{"formula": "GaScO3", "sg": "P3m1", "xc": "MACE-MPA-0+D3(BJ) (machine-learned potential)", "remark": "without LO-TO splitting", "ω_max(Γ) [1/cm]": 678}
{"formula": "trigonal RhPbPAs", "sg": "P3m1", "xc": "r²SCAN", "volume per atom [Å^3/atom]": 24.3}